| Crystal | Symmetry | System | lab value | Method | Electron affinity [eV] |
|---|---|---|---|---|---|
| (110) zinc blende indium arsenide surface | F-43m | 17.2 Å slab | electron affinity = 4.9 eV (single crystal, (110) face, photoelectric threshold minus gap) | LAK | 4.14 |
| ordered InSe0.5S0.5 | Pm | freestanding sheet, 1 monolayer | - | r²SCAN+rVV10 | 4.27 |
| (11-20) CaCuP surface | P63/mmc | 6.0 Å slab | - | GGA-PBE | 3.63 |
| (110) zinc blende beryllium sulfide surface | - | 5.2 Å slab | - | GGA-PBE | 4.29 |